Rb$_{3}$KF$_{2}$Cl$_{2}$ (#6); r2SCAN meta-GGA (remark: doubtful: it includes the strain energy of another functional's geometry); mixing enthalpy with respect to Pma2 Rb$_{2}$FCl and Pma2 K$_{2}$FCl 11.25 meV atom⁻¹